DFT results

Crystal & Case & Theory & Remark & ¹⁷O NMR quadrupolar coupling parameter C_Q [MHz] & EFG tensor asymmetry \\
\hline
amorphous InGaZnO4 & O atom (bonded to 1 In and 2 Ga; 3.23 Å from the defect) at an O vacancy holding two H (charge +2; as one H on metal and a hydroxyl; the missing O was bonded to 3 In and 1 Zn; nearest metals In at 1.8 Å, Zn at 2.0 Å, In at 2.4 Å, In at 2.6 Å and Ga at 3.5 Å) & r²SCAN & such values missed their lab check; a learned potential made the glass; includes a lasting rearrangement of the glass & 4.11 & 0.33 \\